Q: What does rev-vdW-DF2 give for atomic H on Al–Ni-terminated NiAl(110) in the presence of 6.4 adsorbed NH per nm² (0.94 nm² of surface per periodic cell)?
A: The shortest bond from adsorbate H to surface Ni is 1.67 Å.